DFT results

Crystal  Symmetry  System  Functional  Result
Ti₂Ag₃  P4/nmm, No. 129  (110) face, 4.7 Å film  DFT-r2SCAN  DOS within ~0.2 eV of E_F 0.784 states/eV per atom; DOS spin polarization near E_F 19.23 %; maximum local spin moment 1.373 μ_B
ZrNi₅B₂  Immm, No. 71  (010) face, 15.2 Å film  DFT-PBEsol  DOS within ~0.2 eV of E_F 0.494 states/eV per atom
Ir₆Zn₅Ge  Cmmm, No. 65  (010) face, 19.1 Å film  DFT (LDA)  DOS within ~0.2 eV of E_F 0.529 states/eV per atom
Ti₆GaC  R3̄, No. 148  (112̄0) face, 7.7 Å film  DFT-r2SCAN  DOS within ~0.2 eV of E_F 1.184 states/eV per atom